DFT results

Crystal  Symmetry  System  Theory  Remark  Result
PtSiS  Pca2_1  (100) face, slab thickness = 8.6 Å  EV93  doubtful  theoretical direct gap E_g,dir 0.212 eV
Ba2IrPdIn4  Amm2  (010) face, slab thickness = 11.3 Å  r2SCAN+SOC  -  D(E) averaged from about 0.2 eV below to about 0.2 eV above E_F 0.572 states/eV per atom
Al3AsSb2  I-4m2  (100) face, slab thickness = 10.6 Å  HISS  -  EA 4.26 eV
InBiTe2  R3m  (11-20) face, slab thickness = 11.0 Å  DFT-r2SCAN  -  EA 3.77 eV
TaB2  P-3m1  Y_Ta, sublattice concentration 1/18  DFT-PBEsol  -  D(E) averaged from about 0.4 eV below to about 0.4 eV above E_F 0.305 states/eV per atom
HfZrAg  P4/mmm  (110) face, slab thickness = 9.0 Å  DFT-HSE06  doubtful: it includes the strain energy of another functional's geometry  specific surface energy 1.98 J m⁻²
Na5H4F  C2/m  -  PET-MAD-S 1.6 (machine-learned potential)  -  bulk elastic modulus 25 GPa
BaCuAuP4  Fdd2  -  DFT-PBEsol  -  formation enthalpy -0.39 eV atom⁻¹
HfPt2S2Se4  C2/m  -  rVV10  doubtful  CBM effective mass 0.64 m_0
Sc4MoAl3  I4/mmm  -  DFT-PBEsol  -  formation enthalpy -0.37 eV atom⁻¹
WSTe  P-6m2  neutral W vacancy (next to 6 S), 24-atom cell, from the pure elements  rVV10  -  ΔE_f 4.69 eV
HfPdZn4  P4/mmm  (101) face, slab thickness = 11.5 Å  DFT (LDA)  -  work function Φ 4.44 eV
La3Rh9B2Ge  P-3m1  neutral V_Rh (10-fold site), 30 atoms/cell  DFT-r2SCAN  -  maximum host-atom displacement 0.443 Å
GaAlPSb  P3m1  neutral Sb_P (site 1 of 3), 48 atoms/cell  MS-PBEl  -  theoretical HOMO-LUMO gap 0.000 eV
Sn3Ge5  P-43m  -  DFT-r2SCAN  -  a-axis lattice constant 6.020 Å; density 5.475 g cm⁻³; average distance from each atom to its closest neighbor 2.559 Å; average bond length from Ge to its 4 closest atoms 2.588 Å
MgTaRu2  Fm-3m  -  MN12-SX  -  D(E) averaged from about 0.4 eV below to about 0.4 eV above E_F 0.528 states/eV per atom